## interstitial C in a stack of amorphous HfO₂ sandwiched between TiN(001) electrodes, in the outermost atomic layer of the electrode at interface 1, areal density 8.6×10¹³ cm⁻²
LAK results
remark: one site in one model; only its sign was checked against measurements
shift of the electron barrier (positive if the effective work function rises): 0.17 eV